Crystal  Space group  Case  Functional  Remark  Result
rhombohedral BaTiO3  -  Er replacing Ba (Er_Ba)  HSE06 hybrid DFT  -  nearest-neighbour Er–O distance, charge state +1 2.24 Å; displacement of Er from the lattice site in charge state +1 0.52 Å; nearest-neighbour Er–O distance, charge state 0 2.27 Å; displacement of Er from the lattice site in charge state 0 0.56 Å
wurtzite BeO  -  Er replacing Be (Er_Be)  r2SCAN meta-GGA  -  nearest-neighbour Er–O distance, charge state -2 2.07 Å; displacement of Er from the lattice site in charge state -2 0.43 Å; nearest-neighbour Er–O distance, charge state -3 2.08 Å; displacement of Er from the lattice site in charge state -3 0.41 Å
alpha-Ga2O3  R-3c  Er replacing Ga (Er_Ga)  r2SCAN meta-GGA  this charge state isn't settled  nearest-neighbour Er–O distance, charge state +1 2.06 Å; displacement of Er from the lattice site in charge state +1 0.21 Å